First-principles data

r²SCAN on r²SCAN+rVV10 geometries predicts that a Cl atom (in CH3Cl2Si; bonded to Si) of reacted SiMeCl3 (split into CH3Cl2Si (on Co and Si) and Cl (on Co and Si)) on clean CoSi$_2$(111) surface with Si–Co–Si trilayer termination (coverage 0.91 per nm²) (remark: other products may be lower) has a ground-state Bader charge of Cl of -0.75 e, a Q$_{Bader}$ of Cl (final state, incl. core-hole charge) of -0.06 e and a gain in QTAIM electron population of the adsorbate due to the core hole (exaggerates the charge transfer) of 0.57. optB88-vdW//PBE0-D3(BJ) predicts that the gas-phase reaction AlH2(iPr-amd) → AlH2(CH3CH(CH3)NC(CH3)NCHCH3) + CH3 (iPr-amd: N,N'-diisopropylacetamidinate) (remark: not checked against measurements; a structure keeps a stray imaginary mode) has a molar enthalpy of reaction at 298 K of 296.1 kJ/mol. DFT (r2SCAN) predicts that molybdenum in place of an titanium atom in amorphous Ti$_{42}$C$_{17}$N$_{41}$ (mean over sites) (remark: not checked against measurements; a learned potential made the glass) has a site-substitution energy against elemental bulk Mo and Ti of 2.36 eV. LAK on r²SCAN geometries gives an O atom (bonded to 1 Ga and 2 Zn at 1.85 to 1.97 Å) in amorphous Ga-Zn oxide (Ga:Zn = 1:5) (defect-free, quenched sample 2) (remark: such values missed their lab check; a learned potential made the glass) a C_Q(¹⁷O) of 5.65 MHz. optB88-vdW//r²SCAN+rVV10 gives the reaction Hacac → acac* + H* (by O-H scission; Hacac = acetylacetone (enol)) on clean C54-TiSi$_2$(001) surface (1.57 nm² cell) (remark: not checked against measurements; other bonds change too; the slab has a lower form) a reaction energy to the adsorbed products relative to the separated reactants (annealed surface) of -2.95 eV. rev-vdW-DF2 gives solid Ga2(C8H15N2)2(Me)4 (C8H15N2 has SMILES CC(C)(C)N=C1CCC[N-]1) (molecular crystal, space group P21/c, 4 formula units per primitive cell, hypothetical packing copied from the Al analogue) a volumetric mass density of 1.390 g/cc and a unit cell dimension along the unique axis of 17.907 angstrom. ωB97M-V//r²SCAN+rVV10 predicts that the reaction O-[C3H9Si]* + MoO2Cl2 → O-MoOCl2(O[C3H9Si])* at a full inhibitor layer of (diethylamino)trimethylsilane (bound by SiMe3(NEt2) + H* → SiC3H9* + C4H11N; 2.8 per nm²) on amorphous SiO2 with 4.1 OH per nm² (1.45 nm² cell) (remark: not checked against measurements; one patch of a glass that a learned potential made; the slab has a lower form) has a TS energy relative to separated reactants of 0.84 eV, an activation barrier from the adsorbed state of 1.36 eV and a ΔE, separated reactants → adsorbed products of -0.24 eV. r²SCAN+rVV10//rev-vdW-DF2 predicts that CH$_3$CH(CH$_3$)OH* dissociation to CH$_3$C(CH$_3$)OH* + H* at the (111) surface of iridium (remark: the same calculation in rev-vdW-DF2 missed its lab check) has an intrinsic activation energy of the surface step, from the adsorbed reactant of 0.85 eV and an apparent activation barrier, referenced to the gas-phase reactant of -0.24 eV. scalar-relativistic LDA predicts that a single gas-phase pair of neutral Ne and Ga atoms (lowest electronic state found, relative to the separate atoms) (remark: not checked against measurements) has an interatomic potential energy U(r) at r = 2.8 Å of -0.048 eV. rev-vdW-DF2//r²SCAN+rVV10 gives the reaction [C6H6N]* + WF6 → F* + [C6H6N]WF5 at a full inhibitor layer of aniline (bound by aniline + OH* → C6H6N* + H2O; 4.5 per nm²) on amorphous Al$_2$O$_3$ with 7.2 OH/nm² (1.11 nm² cell) (remark: not checked against measurements; from a constrained structure, not a true saddle; one patch of a glass that a learned potential made; the slab has a lower form; the top may be a constrained point on the way into the layer) a TS energy relative to separated reactants of 1.62 eV and an activation barrier from the adsorbed state of 1.88 eV. r²SCAN+rVV10 gives the reaction Ru(tmm)(CO)3 → C7H5O3Ru* + H* (by C-H scission; Ru(tmm)(CO)3 = tricarbonyl(trimethylenemethane)ruthenium) at a full inhibitor layer of ethanol (bound by EtOH → C2H5O* + ½ H2; 5.7 per nm²) on bare ruthenium(0001) (1.57 nm² cell) (remark: not checked against measurements; the inhibitors move aside, over an unknown barrier) a ΔE, separated reactants → adsorbed products of 0.02 eV. rev-vdW-DF2 predicts that the dissociation of adsorbed Ta(NH)Br to adsorbed TaBr and NH on N-terminated ε-TaN(10$\bar{1}$1) (remark: this method missed its lab check; the saddle has no imaginary mode on a rigid slab) has an intrinsic activation energy of the surface step, from the adsorbed reactant of 0.79 eV. DFT (r2SCAN) gives an In atom (bonded to 6 O; 3.77 Å from the defect) at an O vacancy holding one H (charge +1; as H on metal; the missing O was bonded to 2 Ga and 1 Zn; nearest metals Ga at 1.8 Å, Ga at 2.0 Å, Zn at 2.7 Å, Zn at 2.9 Å and Zn at 3.2 Å) in a-InGaZnO$_4$ model prepared by cooling at 3 K/ps (remark: not checked against measurements; a learned potential made the glass; without the cell's charged background, about 0.2 eV higher per unit of positive charge; with the core hole its sign may differ) an initial-state In 1s core-level binding energy shift relative to the In average in the defect-free film of -0.27 eV and an initial-state In 1s core-level shift (CLS) from the same atom's binding energy in the pristine structure of -0.41 eV. scalar-relativistic r²SCAN predicts that a single gas-phase pair of neutral K and Ca atoms (lowest electronic state found) has a HOMO level at 1.8 Å separation of -1.82 eV, a HOMO level at 2 Å separation of -2.05 eV, a HOMO level at 2.2 Å separation of -2.31 eV, a HOMO level at 2.4 Å separation of -2.38 eV, a HOMO level at 2.6 Å separation of -2.32 eV and a HOMO level at 2.8 Å separation of -2.22 eV. HSE06 on r²SCAN geometries gives GaAs (F-43m) with Si on 3.7% of the Ga sites (8.1×10²⁰ cm⁻³) (periodic array of neutral dopants, at the undoped r2SCAN lattice, no spin-orbit coupling) (remark: this method missed its lab check; the sampled k-points may miss some valleys) a shift of the absorption edge to higher energy in the dopant-free host with the same number of extra electrons in jellium of 0.783 eV, an optical mass of the pristine host at the same free-electron density with compensating jellium of 0.202 m_e and a bare plasma frequency ω$_p$ of the dopant-free host with equally many electrons in jellium of 2.36 eV. HSE06 on r²SCAN geometries gives an In atom (bonded to 5 O; 2.76 Å from the defect) at interstitial H (charge -1; as a hydroxyl; nearest metals Ga at 2.5 Å, Ga at 2.7 Å, In at 2.8 Å, In at 3.0 Å and Ga at 3.2 Å) in a-In–Ga–Zn–O with cation ratio In:Ga:Zn = 2:3:1 (remark: such values missed their lab check, which had only other elements; a learned potential made the glass; it may ionize in a larger cell; metals trap two of the electrons, and in HSE06 such forms are almost never as stable as charge +1; the sign means little, as η is near 1) a ¹¹⁵In quadrupolar coupling constant C_Q of -101 MHz. r²SCAN+rVV10 gives one Cu atom on free-standing monolayer InSe with one Se vacancy in the upper face (where it lands from above) a Bader charge of Cu of 0.08 e, a m$_{Hirshfeld}$(Cu) of 0.07 μ_B, a total magnetic moment of 1 μ_B, a shortest Cu-Se distance of 2.35 angstrom and a shortest Cu-In distance of 2.52 angstrom. PBE0-D3(BJ) on r²SCAN+rVV10 geometries predicts that the reaction Hf-O + HBr → Hf-Br + H-O of one molecule with one Hf-O bond in HfO$_2$ glass (at one 2.21 Å bond picked for a low transition state, with the attacked Hf bonded to 7 O, and the leaving O to 3 Hf at angles of 93° and 122° to the bond) (remark: a learned potential made the glass) has a calculated Γ-point band gap of the cell before the molecule is introduced of 6.33 eV. r²SCAN on HSE06 geometries gives Vac$_{\mathrm{Si}}$ in 4H-silicon carbide (4H polytype, charge -2, spin 1, on the quasi-cubic site of Si, about Cs symmetry, nucleus: Si with 4 C at 1.82 to 1.90 Å, 3.69 Å from the atom with the most spin, mean of 2 alike) (remark: not fully relaxed; the isotropic part lacks core polarization) an isotropic hyperfine constant a(²⁹Si) of 12.5 MHz and an anisotropic ²⁹Si hyperfine constant b (A∥ = a + 2b) of 0.17 MHz. ωB97M-V//ωB97X-D3(BJ) gives the gas-phase dissociation SiMe2Br2⁺ → SiMe2Br + Br⁺ (remark: not checked against measurements) a D(0 K) of 6.16 eV. r²SCAN+rVV10//rev-vdW-DF2 gives SiH$_3$ on W(110) (1.14 nm² cell) an adsorbate formation energy averaged over the layer, 0.9 nm⁻², with chemical potentials set by SiH$_4$(g) and H$_2$(g) of -2.69 eV, an adsorbate formation energy averaged over the layer, 3.5 nm⁻², with chemical potentials set by SiH$_4$(g) and H$_2$(g) of -2.88 eV and an adsorbate formation energy averaged over the layer, 4.4 nm⁻², with chemical potentials set by SiH$_4$(g) and H$_2$(g) of -2.79 eV. r²SCAN+rVV10 predicts that the etch step (*Si)2(*SiF)SiF + HF(g) → (*Si)(*SiF)SiF2 + *SiH (HF breaking the Si-Si back bond; biaxially strained by +2%) on F-terminated Si(100)-(2×1) (one F per dimer atom) (1.23 nm² cell) has a zero-point contribution to the activation barrier measured from the adsorbed reactant of -0.08 eV, a ZPE correction to the transition-state energy relative to the separated reactants of -0.02 eV, a vibrational zero-point correction to ΔE$_{ads}$ of the unreacted molecule of 0.05 eV and a ZPE correction to the reaction energy (separated reactants → product) of 0.02 eV. HSE06-D3(BJ)//r²SCAN+rVV10 gives the reaction Zr* + 4 F* + 3 H(Me2amd)(g) → ZrF(Me2amd)3(g) + 3 HF(g) (Me2amd = N,N'-dimethylacetamidinate) at the added Zr atom (originally bonded to 6 F) on β-ZrF4(100) with one added ZrF4 unit (1.54 nm² cell) (remark: r2SCAN+rVV10 missed its lab check on which materials etch) an energy change of the overall reaction per etched atom of 2.93 eV. PBE0-D3(BJ)/SMD//B3LYP-D4 with no outer waters gives the ligand-exchange equilibrium [Ti(OH)$_4$(H$_2$O)$_2$] + H$_3$PO$_4$ ⇌ [TiO(HPO$_4$)(H$_2$O)$_4$] + H$_2$O in water (ligand, in any protonation state: phosphate) (remark: not checked against measurements, and ωB97M-V/SMD's mean absolute error on binding constants is 8.1 log units) a log10(K$_{eq}$) at T = 25 °C of 7.1.